DFT results

HSE06 hybrid DFT predicts that Sn on Te's site in BiSbTe3 (P2/m) (an ordered alloy, on the 2n site with 1 Sb + 2 Bi neighbours at a mean 3.04 Å) (remark: an unsure finite-size correction; spin-orbit coupling matters here, and is left out; this method missed its lab check) has a transition level ε(0/2-) measured from the VBM of 0.22 eV and a transition level ε(0/2-) measured down from the CBM of 0.41 eV.
DD-r²SCAN predicts that In-site Pd in zinc-blende indium monophosphide (in its lowest form at each charge) (remark: the same atoms are lower as another defect; the spin is unsure) has a transition level ε(+/0) measured from the VBM of 0.14 eV, a pressure dependence of the (+1/0) level above E<sub>V</sub>, d(E<sub>T</sub> − E<sub>V</sub>)/dP of 1 meV/GPa and a pressure coefficient of E<sub>C</sub> − ε(+1/0) of 87 meV/GPa.
r²SCAN+rVV10 with spin–orbit coupling predicts that the Ni_W-V_Se defect pair in a free-standing 2H-WSe<sub>2</sub> monolayer (remark: such values missed their lab check) has a transition level ε(-/2-) measured from the VBM of 1.89 eV, a transition level ε(-/2-) measured down from the CBM of -0.48 eV and a defect level ε(-1/-2) with respect to the vacuum level of -3.20 eV.
DD-r²SCAN predicts that an O interstitial paired with a H interstitial in zinc-blende Si<sub>0.5</sub>Ge<sub>0.5</sub> (No. 216) (an ordered alloy, net spin 0 μB at charge +1 and 1 μB at charge 0, in a metastable form at charge 0) (remark: one charge is never the lowest (negative U); depends on the cell's size) has a transition level ε(+/0) measured from the VBM of 1.04 eV and a donor ionization energy (+/0) of 0.05 eV.
DD-RSH-CAM + a hydrogenic model with r²SCAN's band mass gives Mg-site Al in cubic ordered Mg<sub>0.125</sub>Zn<sub>0.875</sub>Se (No. 216) (an ordered alloy) (remark: this method missed its lab check) a transition level ε(+/0) measured from the VBM of 3.18 eV and a donor ionization energy (+/0) of 0.02 eV.
HSE06 hybrid DFT gives Mo-site Ag in 2H-molybdenum(IV) selenide (No. 194) (remark: less sure for a partly filled d or f shell; a charge may not be stable) a transition level ε(-/2-) measured from the VBM of 1.15 eV and a transition level ε(-/2-) measured down from the CBM of 0.26 eV.
r2SCAN meta-GGA predicts that Zn-site Cr in sphalerite (zinc monosulfide) (net spin 3 μB at charge +1 and 4 μB at charge 0) (remark: this method missed its lab check) has a transition level ε(+/0) measured from the VBM of 0.78 eV and a donor ionization energy (+/0) of 1.93 eV. In experiments on ZnS (phase not stated), the defect level above the valence band is 1 eV (for Cr, donor (0/+), substitutional on cation site) and the defect level above the valence band is 1.74 eV (for Cr, donor (0/+), substitutional on cation site).
HSE06 hybrid DFT predicts that Na on Al's site in Ga7AlAs8 (F-43m) (an ordered alloy) (remark: spin-orbit coupling matters here, and is left out; may be too deep; a charge may not be stable; a less sure level) has a transition level ε(-/2-) measured from the VBM of 0.61 eV and a transition level ε(-/2-) measured down from the CBM of 0.87 eV.